Simulation summary

With LAK + Boltzmann transport with a constant relaxation time, we obtain for Mg₃Ni₂Ga (space group Fd3̄m) (structure optimized with r2SCAN) (remark: the same calculation in r2SCAN missed its lab check on Hall coefficients for a constant mean free path) an ordinary weak-field Hall coefficient at 295 K (negative if electron-like) of 0.009 ×10⁻¹⁰ m³/C.

With collision theory for hard spheres 5 Å across, we obtain for the gas-phase oxidative addition Ir(EtCp) + HI → IrH(EtCp)I (remark: not checked against measurements; no saddle was found, and the real rate may be far lower; needs a change of spin, so may be far slower; may be far slower at low pressure) a log10 of an upper bound on the rate constant in cm³ molecule⁻¹ s⁻¹ (100 °C, singlet path, high-pressure limit) of -9.6, a log10 of an upper bound on the rate constant in cm³ molecule⁻¹ s⁻¹ (200 °C, singlet path, high-pressure limit) of -9.6, a log10 of an upper bound on the rate constant in cm³ molecule⁻¹ s⁻¹ (300 °C, singlet path, high-pressure limit) of -9.5 and a log10 of an upper bound on the rate constant in cm³ molecule⁻¹ s⁻¹ (400 °C, singlet path, high-pressure limit) of -9.5.

With HSE06 (relaxed in HSE06), we obtain for the chlorine-on-oxygen substitutional defect in InGaZnO₄ (amorphous) (parent site O, CN = 4: Ga (1.92 Å), Zn (1.94, 1.99, 2.06 Å)) (remark: a learned potential made the glass; not checked against measurements; one site in one model) a reaction energy of filling the O vacancy (negative if favourable) (from ½Cl2, charge 0 when empty and +1 when filled, Fermi level at the conduction band minimum) of -2.26 eV and a reaction energy of filling the O vacancy (negative if favourable) (from ½Cl2, charge +2 when empty and +1 when filled, Fermi level at the conduction band minimum) of -2.82 eV.

Calculations on one Ir adatom on strained Cu(110) (εxx = εyy = +1.5%) with r2SCAN+rVV10 (remark: this method missed its lab check on metal adatoms; one such structure, met by chance) yield an adsorption energy from the free atom, once it has entered or rearranged the surface of -6.253 eV.

With PBEsol, we obtain for the band of the Si-H stretch of SiH3 bonded to O (2 modes per cell) at the reacting site after the step Hf-O-H* + SiH3(NiPr2) → Hf-O-SiH3* + HNiPr2 (earlier: HfCl4 binds at O-H and loses Cl as HCl, then H2O replaces the grafted group's Cl with OH, releasing HCl (three times)) on Q³ α-cristobalite SiO₂(101) surface (4.9 SiOH nm⁻²) (computational cell 1.6 nm² in area) (remark: the product may have lower forms) a mean length of the stretching bonds of 1.497 Å.

With ωB97M-V//ωB97X-D3(BJ), we obtain for the gas-phase silylation AlH(CH3)2 + SiH4 → Al(SiH3)(CH3)2 + H2 a Eckart tunneling factor at the highest transition state (100 °C) of 3, a Eckart tunneling factor at the highest transition state (200 °C) of 1.9, a Eckart tunneling factor at the highest transition state (300 °C) of 1.5 and a Eckart tunneling factor at the highest transition state (400 °C) of 1.4.

Calculations on the H₃O⁺-assisted cleavage of the Si–N bond of Si(NH₂)₃-NH₂ (a Si3N4 model cluster) by H₃PO₄ in water (1 M pre-complexed etchant, +3 explicit H2O, associative route) with PBE0-D3(BJ)/SMD//B3LYP-D4 (remark: this method missed its lab check; probably overstates the barrier, as another protonated group would leave first; ωB97M-V's Si-N barriers are far below those from measured etch rates) yield a Gibbs energy barrier at 25 °C (largest rise from the reactants or any minimum reached first, even off the path) of 87.6 kJ/mol and a log10 of the Eyring rate per bond in s⁻¹ (25 °C, 1 mol/L of preassociated etchant) of -2.6.

With ωB97M-V//r2SCAN+rVV10 with a CCSD(T) cluster correction, we obtain for the reaction SiH2CH3* + H* → SiH2* + CH4(g) (elimination from an adsorbed fragment; the group's CH3 leaves with the other site's H) at the two atoms of one dimer (Ge-SiH2CH3 and Ge-H) on otherwise hydrogen-covered silicon (001)-(2×1) surface (slab model with a 2.36 nm² lateral cell) (remark: not checked against measurements; the path's product lies well above the lowest) a reverse barrier (from the adsorbed products) of 0.97 eV.

With RPBE//rev-vdW-DF2, we obtain for MoOCl₄* + Si* → MoOCl₃* + SiCl* on Si-terminated Mo₃Si(110) (remark: this method puts whole depositions too far uphill) a reaction energy (each species adsorbed separately) of -0.32 eV.

With optB88-vdW//r2SCAN+rVV10, we obtain for the reaction O-H* + HfCl4 → O-HfCl3* + HCl at a full inhibitor layer of aniline (bound by aniline + OH* → C6H6N* + H2O; 3.6 per nm²) on (0001) surface of wurtzite CoO bearing 5.7 bridging OH groups per square nanometre, representing cobalt native oxide (1.40 nm² of surface per supercell) (remark: not checked against measurements; a higher saddle may lie on the way; from a constrained structure, not a true saddle; this method nearly closes the oxide's gap) a transition-state energy (relative to the separated reactants) of -1.56 eV, an activation barrier (from the adsorbed state) of 1.00 eV and a shift of the transition-state energy by the inhibitor (inhibited less uninhibited surface, each at its best site) of 0.71 eV.

Calculations on the addition channel of the gas-phase WOCl₄ + NH₃ reaction leading to W(NH₂)(OH)Cl₄ with CCSD(T)//ωB97X-D3(BJ) (remark: not checked against measurements) yield a reaction enthalpy at 298 K of 41.4 kJ/mol.

With B2GP-PLYP-D3(BJ)//ωB97X-D3(BJ), we obtain for electron attachment to an isolated GaH₂(NiPr₂) molecule with dissociation into neutral GaH₂ and the NiPr₂⁻ anion (remark: not checked against measurements) a thermochemical threshold energy at 0 K of 2.75 eV.

With PBEsol, we obtain for Si segregant at the Ta-terminated Cu(111)/WC-type TaN(0001) coincidence interface (area per solute 0.66 nm², supercell with 4:3 surface cells, rotation angle 30°, in-plane strains in TaN of -0.6% and -0.6%) (remark: not checked against measurements; an idealized interface, with no sites tried inside the TaN) a segregation energy from a substitutional site in bulk Cu (negative if bound) (most stable site) of -0.50 eV.

Calculations on Si3Ge (P-4m2) with Te on 12.5% of the Ge sites (1.5×10²¹ cm⁻³) (ordered alloy, periodic array of neutral dopants, at the undoped r2SCAN lattice, no spin-orbit coupling) with HSE06 on r2SCAN geometries (remark: not checked against measurements) yield an energy of the conduction valley at 0.33 of the way from Γ to Z relative to the band edge (undoped host) of 0.180 eV and a change on doping in the energy of the conduction valley at 0.33 of the way from Γ to Z relative to the band edge of 0.261 eV.

With rev-vdW-DF2 on r2SCAN+rVV10 geometries, we obtain for one H2 molecule on free-standing graphene with a Stone-Wales defect (remark: r2SCAN+rVV10 missed its lab check on the few such cases measured) an adsorption energy (in its physisorption well, negative if bound) of -0.048 eV.

Calculations on Ru_6/α-Al₂O₃(0001) (clean surface) (lowest-energy isomer identified, without surface reaction) with rev-vdW-DF2 (remark: the same calculation in r2SCAN+rVV10 missed its lab check; the flat form isn't level) yield a binding energy per atom against isolated adatoms (positive if bound) of 2.62 eV, an energy to detach one atom as an isolated adatom of 3.16 eV, an energy per atom relative to the bulk metal of 2.50 eV, a binding energy per atom against free atoms (positive if bound) of 4.66 eV, an energy to split into adsorbed clusters of 4 and 2 atoms of 3.66 eV and an energy to split into adsorbed clusters of 3 and 3 atoms of 4.62 eV.